First-principles data

## monoclinic Lu2AlScLa4O12 (Cm, no. 8)
PBE results
remark: doubtful: the cell and its end members may not have kept one structure
formation energy referenced to the Pm phases of La2ScLuO6 and La2AlLuO6: 18.13 meV atom⁻¹